Computed values

| formula | space group | system | method | remark | result |
|---|---|---|---|---|---|
| amorphous In2O3 | - | O atom (bonded to 3 In; 3.85 Å from the defect) at an O vacancy (charge 0; the missing O was bonded to 3 In; nearest metals In at 1.9 Å, In at 2.0 Å, In at 2.3 Å, In at 2.5 Å and In at 3.4 Å) | HSE06 on r2SCAN geometries | such values missed their lab check; a learned potential made the glass; it may ionize in a larger cell; includes a lasting rearrangement of the glass | ¹⁷O quadrupolar coupling constant C_Q 3.90 MHz |
| BCl3 on β-Si3N4(0001) with 6.0 Cl and 6.0 NH per nm² | - | coverage 0.67 per nm², intact | HSE06-D3//r2SCAN+rVV10 | not checked against measurements | E_ads (negative for stable adsorption) -0.34 eV |
| wurtzite gallium nitride | - | aluminum-fluorine pair (Al_Ga–F_i), charge 0, spin 1/2, about Cs symmetry, nucleus: N with 3 Ga at 1.88 to 1.94 Å and 1 F at 2.10 Å, with the most spin | HSE | this charge is never the stable one | nitrogen-14 hyperfine interaction tensor eigenvalue closest to zero -6.55 MHz; ¹⁴N HFC principal value A_ii (second largest in magnitude) -6.72 MHz; ¹⁴N HFC tensor principal value of greatest magnitude 111 MHz; core spin-polarisation contribution to the ¹⁴N Fermi contact term -40.2 MHz |
| ordered Ga0.5Al0.5Sb | P-4m2, No. 115 | substitutional silicon on the antimony site (SiSb), an ordered alloy, in the growth that favours it most, with chemical potentials relative to the elements of 0 eV for Si and -0.41 eV for Sb | r2SCAN+rVV10 with HSE06 band edges | not checked against measurements | defect formation energy at the valence band maximum (q = -1) 0.93 eV; defect formation energy with E_F halfway between the VBM and CBM 0.38 eV |
| bare AlN (11-20) surface | - | reaction B(C2H5)3(g) → B(C2H5)2* + C2H5* (dissociative adsorption; B(C2H5)2 goes to the N atom and C2H5 to the Al atom) at two bonded surface atoms (bare Al and bare N), 1.07 nm² cell | HSE06-D3(BJ)//r2SCAN+rVV10 | not checked against measurements | ΔE_ads of the pre-reaction complex (negative when bound) -2.50 eV; ΔE from reactants at infinite separation to product -2.36 eV |
| O diffusion along the coincidence interface of Cu(111) with O-terminated α-quartz SiO2(0001) | - | matched at 4:1 surface cells, rotated by 0°, SiO2 strained by 2.8% and 2.8% | RPBE | the same calculation in r2SCAN missed its lab check; an idealized interface | Q along [-101] (formation + migration) 0.89 eV |
| initially bare MgO(100), then modified (O replaced by 2 Cl: 0.7 per nm²) | - | recoil ejection of Cl from the surface, kick along the outward normal to the Cl atom, which has 2 Cl-Mg bonds to the surface and is outermost, 1.41 nm² cell at 0 K | r²SCAN | - | average Cl-Mg bond length to the surface before the kick 2.58 angstrom; Bader effective charge of the struck chlorine atom before momentum transfer -0.89 e; mean Bader charge ⟨q_Mg⟩ of its bonding partners before the recoil 1.69 e |
| bond-breaking step MoOF4* → MoOF3* + F* on zinc-precovered molybdenum (110), 14.3 Zn nm⁻² | - | 1.12 nm² cell | RPBE//rev-vdW-DF2 | DFT didn't follow the whole path | intrinsic activation energy of the surface step, from the adsorbed reactant 0.64 eV; transition-state energy referenced to the vapor-phase reactant 0.33 eV |
| the aqueous cleavage of the Si-N bond of SiF3-NH2 (a cluster model of silicon nitride) by H3PO4 | - | 3 further explicit waters, etchant at 1 mol/L, associative path | r2SCAN-D4/SMD//B3LYP-D4 | this method missed its lab check | Gibbs free energy at 25 °C of adduct intermediate Int1 referenced to the infinitely separated reactants 6.7 kJ mol⁻¹ |
| MoO2Cl2 on the Si(100)-(2×1):Br surface, one Br on every dimer atom | - | coverage 0.85 per nm², reacted: MoO2Cl2Br (with Br from the surface, on Si) | r2SCAN+rVV10 | not checked against measurements; other products may be lower | ΔE_ads, reactive, from the gas phase (exothermic < 0) -0.46 eV |
| monoclinic hafnium oxide | - | calcium-copper pair (Ca_Hf–Cu_i), charge -1, atom: Cu with 4 O at 1.88 to 2.37 Å, 3 Hf at 2.63 to 2.84 Å and 1 Ca at 2.68 Å, part of the defect | PBEsol ΔSCF on r2SCAN geometries | such values missed their lab check, which had only other elements | Cu 2p core-level binding energy shift relative to substitutional Cu on the Hf site in charge state -3 2.58 eV |
| Zr at the (21-31) TB in hcp Ru | - | one solute atom per 0.93 nm² | RPBE | the same calculation in r2SCAN missed its lab check | segregation energy at the preferred site with respect to the substitutional position in bulk Ru (negative = exothermic) -1.20 eV |